Calculated properties

Task: estimate the r²SCAN+rVV10 result for monoclinic BiSn3Se6 (bismuth tin selenide) (P2_1/m, monoclinic).
Answer: n(Se 4p) per atom summed over filled states 4.5 and occupied Se 4p band center relative to the Fermi level -3.05 eV

Task: estimate the r2SCAN result for orthorhombic Cu2S (copper sulfide) (Pnma, orthorhombic).
Answer: n(Cu 3d) per atom summed over filled states 9.8, centre of gravity of the occupied Cu 3d states with respect to the top of the valence band -2.71 eV, n(S 3p) per atom summed over filled states 4.9 and centre of gravity of the occupied S 3p states with respect to the top of the valence band -4.82 eV

Q: What does r2SCAN give for orthorhombic HoWB4 (holmium tungsten boride) (Pbam, orthorhombic)?
A: The n(Ho 5d) per atom summed over filled states is 2.1, the centre of gravity of the occupied Ho 5d states with respect to the top of the valence band is -3.85 eV, the n(W 5d) per atom summed over filled states is 4.8, the centre of gravity of the occupied W 5d states with respect to the top of the valence band is -3.35 eV, the n(B 2p) per atom summed over filled states is 2.5 and the centre of gravity of the occupied B 2p states with respect to the top of the valence band is -4.51 eV.

Task: estimate the r2SCAN result for hexagonal intermetallic Zr2TaZn6 (P6/mmm, hexagonal).
Answer: n(Zr 4d) per atom summed over filled states 3.6, occupied Zr 4d band center relative to the Fermi level -1.79 eV, n(Ta 5d) per atom summed over filled states 4.6, occupied Ta 5d band center relative to the Fermi level -1.89 eV, n(Zn 3d) per atom summed over filled states 9.9 and occupied Zn 3d band center relative to the Fermi level -7.28 eV

Q: What does r2SCAN give for monoclinic NaFeNbS3 (sodium iron niobium sulfide) (P2_1/m, monoclinic)?
A: The n(Fe 3d) per atom summed over filled states is 6.6, the centre of gravity of the occupied Fe 3d states with respect to the top of the valence band is -2.65 eV, the n(Nb 4d) per atom summed over filled states is 4.0, the n(S 3p) per atom summed over filled states is 4.7 and the centre of gravity of the occupied S 3p states with respect to the top of the valence band is -3.70 eV.

Q: What does r2SCAN give for orthorhombic intermetallic Sc6Co2Pd (Immm, orthorhombic)?
A: The n(Sc 3d) per atom summed over filled states is 1.9, the occupied Sc 3d band center relative to the Fermi level is -1.49 eV, the n(Co 3d) per atom summed over filled states is 8.0, the occupied Co 3d band center relative to the Fermi level is -1.80 eV, the n(Pd 4d) per atom summed over filled states is 9.3 and the occupied Pd 4d band center relative to the Fermi level is -3.66 eV.

Q: What does r2SCAN give for orthorhombic LaYCo2Ge4 (lanthanum yttrium cobalt germanide) (Amm2, orthorhombic)?
A: The n(La 5d) per atom summed over filled states is 2.3, the occupied La 5d band center relative to the Fermi level is -2.78 eV, the n(La 4f) per atom summed over filled states is 0.2, the occupied La 4f band center relative to the Fermi level is -1.68 eV, the n(Y 4d) per atom summed over filled states is 2.1 and the occupied Y 4d band center relative to the Fermi level is -2.64 eV.

Task: estimate the r2SCAN result for FeAl (Imma).
Answer: n(Fe 3d) per atom summed over filled states 6.9, occupied Fe 3d band center relative to the Fermi level -2.57 eV, n(Al 3p) per atom summed over filled states 2.5 and occupied Al 3p band center relative to the Fermi level -4.12 eV

Task: estimate the r²SCAN+rVV10 result for monoclinic C5H7NO5S (P2_1/c, monoclinic).
Answer: n(N 2p) per atom summed over filled states 3.6, centre of gravity of the occupied N 2p states with respect to the top of the valence band -6.14 eV, n(S 3p) per atom summed over filled states 1.3 and centre of gravity of the occupied S 3p states with respect to the top of the valence band -6.17 eV

Q: What does r2SCAN give for Zr4IrAg (P4/mmm)?
A: The n(Zr 4d) per atom summed over filled states is 3.1, the occupied Zr 4d band center relative to the Fermi level is -1.74 eV, the n(Ir 5d) per atom summed over filled states is 8.0, the occupied Ir 5d band center relative to the Fermi level is -3.30 eV, the n(Ag 4d) per atom summed over filled states is 9.7 and the occupied Ag 4d band center relative to the Fermi level is -5.32 eV.

Task: estimate the r²SCAN+U result for orthorhombic BaSr7Mn2Ti6O24 (Amm2, orthorhombic).
Answer: n(O 2p) per atom summed over filled states 5.1 and centre of gravity of the occupied O 2p states with respect to the top of the valence band -2.31 eV

Task: estimate the r²SCAN+rVV10 result for LiBH4·H2O (P21/c).
Answer: n(H 1s) per atom summed over filled states 0.8, centre of gravity of the occupied H 1s states with respect to the top of the valence band -2.49 eV, n(B 2p) per atom summed over filled states 2.9, centre of gravity of the occupied B 2p states with respect to the top of the valence band -0.54 eV, n(O 2p) per atom summed over filled states 5.1 and centre of gravity of the occupied O 2p states with respect to the top of the valence band -3.56 eV

Q: What does r2SCAN give for orthorhombic intermetallic Ag13Al3 (Amm2, orthorhombic)?
A: The n(Ag 4d) per atom summed over filled states is 9.8, the occupied Ag 4d band center relative to the Fermi level is -5.11 eV, the n(Al 3p) per atom summed over filled states is 2.6 and the occupied Al 3p band center relative to the Fermi level is -3.56 eV.

Q: What does r2SCAN give for ZnSe2O5 (C2/c)?
A: The n(Zn 3d) per atom summed over filled states is 10, the centre of gravity of the occupied Zn 3d states with respect to the top of the valence band is -4.26 eV, the n(Se 4p) per atom summed over filled states is 2.0, the centre of gravity of the occupied Se 4p states with respect to the top of the valence band is -4.96 eV, the n(O 2p) per atom summed over filled states is 4.8 and the centre of gravity of the occupied O 2p states with respect to the top of the valence band is -2.98 eV.

Q: What does r²SCAN+rVV10 give for rhombohedral Cd3ZnCl8 (cadmium zinc chloride) (R-3m, rhombohedral)?
A: The n(Cd 4d) per atom summed over filled states is 10, the centre of gravity of the occupied Cd 4d states with respect to the top of the valence band is -6.46 eV, the n(Zn 3d) per atom summed over filled states is 10, the centre of gravity of the occupied Zn 3d states with respect to the top of the valence band is -4.83 eV, the n(Cl 3p) per atom summed over filled states is 5.6 and the centre of gravity of the occupied Cl 3p states with respect to the top of the valence band is -1.48 eV.

Q: What does r²SCAN+rVV10 give for monoclinic Rb2BiNpSe4 (rubidium bismuth neptunium selenide) (P2/m, monoclinic)?
A: The n(Np 5f) per atom summed over filled states is 4.2, the centre of gravity of the occupied Np 5f states with respect to the top of the valence band is -0.28 eV, the n(Se 4p) per atom summed over filled states is 4.8 and the centre of gravity of the occupied Se 4p states with respect to the top of the valence band is -2.51 eV.